{"compound": "ordered Ge₀.₅Sn₀.₅O₂(010) slab", "space_group": "Cmmm, #65", "system": "film thickness 6.6 Å", "method": "GGA-PBE", "electron affinity (EA) [eV]": 6.4}
{"compound": "GaAl3As4", "space_group": "R3m", "system": "(11-20) surface, 4.0 Å film", "method": "LDA", "electron affinity (EA) [eV]": 4.0}
{"compound": "ordered LiGa₀.₅Al₀.₅O₂(010) slab", "space_group": "C2/m, #12", "system": "film thickness 5.7 Å", "method": "GGA-PBE", "electron affinity (EA) [eV]": 3.1}
{"compound": "MoSSe", "system": "vanadium at the Mo position in a sheet, 1 in every 12 substituted", "method": "GGA-PBE", "remark": "doubtful", "electron affinity (EA) [eV]": 5.2}
{"compound": "moganite (silica)", "system": "(001) surface plane, film thickness 10.3 Å", "method": "AM05", "electron affinity (EA) [eV]": 4.7, "expt.": "SiO2 (amorphous): electron affinity 0.9 eV (300 K, approximate)"}
{"compound": "rhombohedral Bi2Se3", "space_group": "R-3m", "system": "sheet, 1 layer", "method": "PBE+D3(BJ)", "electron affinity (EA) [eV]": 5.0}
{"compound": "alpha-molybdenum trioxide", "space_group": "Pnma, #62", "system": "two-dimensional structure, 1-layer", "method": "vdW-DF-cx", "electron affinity (EA) [eV]": 6.7, "expt.": "MoO3 (Pnma): electron affinity 6.4 eV"}
{"compound": "PbSnSe2", "space_group": "P4/nmm", "system": "(100) surface, 8.7 Å film", "method": "GGA-PBEsol", "electron affinity (EA) [eV]": 3.6}
{"compound": "BiBr3", "space_group": "C2/m", "system": "sheet, 2 layers", "method": "HSE06@PBE", "electron affinity (EA) [eV]": 4.0}
{"compound": "GeN₂OSi(001) slab", "space_group": "P2₁, #4", "system": "film thickness 4.8 Å", "method": "HSE06@PBE", "electron affinity (EA) [eV]": 3.5}
{"compound": "ordered Hf₀.₅Ti₀.₅O₂(100) slab", "space_group": "I4̄m2, #119", "system": "film thickness 5.9 Å", "method": "PBE+U", "electron affinity (EA) [eV]": 3.5}
{"compound": "BiSbSe₄Tl₂(010) slab", "space_group": "C2/m, #12", "system": "film thickness 8.4 Å", "method": "LDA", "electron affinity (EA) [eV]": 3.8}
{"compound": "ScSe₂Tl(112̄0) slab", "space_group": "R3̄m, #166", "system": "film thickness 5.9 Å", "method": "GGA-PBE", "electron affinity (EA) [eV]": 3.8}
{"compound": "InGaSe2", "space_group": "R3m", "system": "sheet, 2 layers", "method": "r²SCAN", "remark": "doubtful", "electron affinity (EA) [eV]": 4.6}
{"compound": "ordered In₀.₅Ga₀.₅As(112̄0) slab", "space_group": "P3m1, #156", "system": "film thickness 10.3 Å", "method": "BLYP", "electron affinity (EA) [eV]": 3.7}
{"compound": "rutile (titanium dioxide)", "system": "(110) surface plane, film thickness 6.4 Å", "method": "LDA", "electron affinity (EA) [eV]": 5.5, "expt.": "TiO2 (rutile, P42/mnm): electron affinity 4 eV"}
{"compound": "ordered Ge₀.₂₅Si₀.₇₅(100) slab", "space_group": "C2, #5", "system": "hydrogen-terminated film, 10.1 Å thick", "method": "GGA-PBE", "electron affinity (EA) [eV]": 3.9}
{"compound": "ordered Sr₀.₅Ca₀.₅TiO₃(100) slab", "space_group": "I4̄2m, #121", "system": "film thickness 5.5 Å", "method": "r²SCAN", "electron affinity (EA) [eV]": 2.2}
{"compound": "CuPt-ordered Ga2PAs", "space_group": "R3m", "system": "(11-20) surface, 8.0 Å film", "method": "LDA", "electron affinity (EA) [eV]": 4.2}
{"compound": "Cs2Se", "space_group": "Pnma", "system": "(001) surface, 10.7 Å film", "method": "r²SCAN", "electron affinity (EA) [eV]": 0.8}
{"compound": "ordered CdS₀.₄Se₀.₂Te₀.₄(112̄0) slab", "space_group": "R3m, #160", "system": "film thickness 4.3 Å", "method": "GGA-PBEsol", "electron affinity (EA) [eV]": 3.7}
{"compound": "monoclinic arsenic triselenide", "space_group": "P2₁/c, #14", "system": "two-dimensional structure, layer count 3", "method": "r²SCAN+rVV10", "electron affinity (EA) [eV]": 3.8}
{"compound": "Al2AsSb", "space_group": "R3m", "system": "(11-20) surface, 14.6 Å film", "method": "GGA-PBEsol", "electron affinity (EA) [eV]": 4.5}
{"compound": "lead bromide", "space_group": "P3m1, #156", "system": "two-dimensional structure, layer count 4", "method": "LDA", "remark": "doubtful", "electron affinity (EA) [eV]": 4.7}